Calculated properties

Q: What does DFT (PBEsol) give for antimony-doped wurtzite GaN (8.33% of cation sites) (zero pressure, one Ga₄₄Sb₄N₄₈ SQS, single-domain state) (remark: not checked against measurements; the gap is narrow, which makes responses unsure)?
A: The stress-form piezoelectric constant (e33) is 0.02 C m⁻², the stress-form piezoelectric constant (e31) is 0.02 C m⁻², the stress-form piezoelectric constant (e15) is -0.26 C m⁻² and the e31,f is 0.02 C m⁻².

Q: What does r²SCAN+rVV10 give for the etch step XeF2(g) → F (on 3 Co) + XeF (on 2 Co) (XeF2 breaking its Xe-F bond) on Co(0001) at zero adsorbate coverage (A = 0.84 nm² per surface cell) (remark: not checked against measurements)?
A: The ΔE_rxn (separated reactants → product) is -2.93 eV.

Q: What does r²SCAN+rVV10 give for the reaction [C6H4N3]* + Mo(CO)6 → [C6H4N3]Mo(CO)5* + CO at a full inhibitor layer of benzotriazole (bound by benzotriazole + OH* → C6H4N3* + H2O; 2.1 per nm²), less one molecule per cell, on amorphous SiO2 with 4.1 OH per nm² (1.45 nm² cell) (remark: not checked against measurements; from a constrained structure, not a true saddle; one patch of a glass that a learned potential made; the reference layer relaxed to a lower form; the slab has a lower form)?
A: The transition-state energy referenced to the reactants at infinite separation is 0.89 eV and the activation barrier from the adsorbed state is 1.47 eV.

Task: estimate the scalar-relativistic r²SCAN result for an isolated pair of neutral He and Sn atoms (lowest electronic state found, positive if the Sn end is positive).
Answer: μ at 0.1 Å separation -0.35 D, μ at 0.125 Å separation -0.39 D, μ at 0.15 Å separation -0.41 D, μ at 0.2 Å separation -0.38 D, μ at 0.25 Å separation -0.41 D and μ at 0.3 Å separation -0.46 D

Q: What does r2SCAN meta-GGA give for Ga₂O₃ in C2/m, monoclinic (monoclinic β-Ga₂O₃ type, a > c > b, β = 104°, under uniaxial compressive stress along [100])?
A: The d(Ga–O) of the most stretched bond at compressive strain ε_c = 8.8% is 2.012 Å, the d(Ga–O) of the most stretched bond at compressive strain ε_c = 10% is 2.032 Å and the d(Ga–O) of the most stretched bond at compressive strain ε_c = 12% is 2.072 Å.

Task: estimate the PBEsol ΔSCF on r²SCAN+rVV10 geometries result for an F atom (bonded to Al of the surface; 2.2 Å above the adsorbate-free surface's top heavy atom) of reacted WF6 (split into F4W (on Al and O) and 2 × F (on Al)) on clean α-Al₂O₃(0001) (0.73 nm⁻² coverage) (remark: not checked against measurements; other products may be lower).
Answer: F 1s XPS chemical shift referenced to the F atom bonded to W in the free WF₆ molecule -4.33 eV

Task: estimate the transition-state theory on rev-vdW-DF2//r²SCAN+rVV10 result for HfCl4 adsorbed on a full inhibitor layer of butylphosphonic acid (bound by BuPO3H2 → PC4H10O3* + ½ H2; 5.6 per nm²) on clean TiN(100) (surface cell area 1.78 nm², p = 10 Pa) (remark: not checked against measurements; its electronic state is in doubt; with estimated vibrations).
Answer: base-10 logarithm of the equilibrium fractional coverage of the intact adsorbate at 250 °C, without reactions -10.8

Task: estimate the G₀W₀@r²SCAN + r²SCAN relaxation energies result for F-site C (CF) in alpha-AlF₃ in R3̄c, rhombohedral (remark: the host's gap may be too narrow; not converged with the cell's size; not checked against measurements).
Answer: (+1/0) thermodynamic transition level above the valence band edge 6.61 eV

Task: estimate the PBEsol on HSE06 geometries result for an O vacancy (charge +2; 1.8 Å into the orthorhombic Hf0.5Zr0.5O2 from the interface; nearest its centre are O at 2.0 Å, O at 2.0 Å and Zr at 2.1 Å) in a stack of orthorhombic Hf0.5Zr0.5O2(100) on amorphous SiO2 (remark: atoms' shifts narrowly missed their lab check; one small model of the interface; the alloy is an ordered stand-in).
Answer: initial-state Zr 3d XPS shift produced by the defect at a single atomic site 3.3 Å from its center 0.57 eV, initial-state O 1s XPS shift produced by the defect at a single atomic site 3.3 Å from its center 0.24 eV, initial-state Hf 4f XPS shift produced by the defect at a single atomic site 3.5 Å from its center 0.18 eV, initial-state Si 2p XPS shift produced by the defect at a single atomic site 3.6 Å from its center 1.01 eV and initial-state O 1s XPS shift produced by the defect at a single atomic site 3.6 Å from its center 0.34 eV

Q: What does PBE0-D3(BJ)//ωB97X-D3(BJ) give for dissociative electron ionisation of isolated Co(SiCl₃)(CO) (products: Co(SiCl₃), CO⁺, 2 e⁻) (remark: not checked against measurements)?
A: The thermochemical threshold E_th(0 K) is 15.48 eV.

Q: What does r²SCAN+rVV10//PBE0-D3(BJ) give for the gas-phase reaction Pt(MeCp)(CH3)3 → Pt(MeCp)(CH3) + C2H6 (remark: not checked against measurements; a ground state's spin is unsure)?
A: The heat of reaction, ΔH, at 298 K is 100.7 kJ mol⁻¹.

Q: What does B2GP-PLYP-D3(BJ)//ωB97X-D3(BJ) give for the gas-phase dissociative ionization e⁻ + InMe2(NEt2) → InMe(NEt2)⁺ + CH3 + 2 e⁻ (remark: not checked against measurements)?
A: The thermochemical threshold E_th(0 K) is 8.29 eV.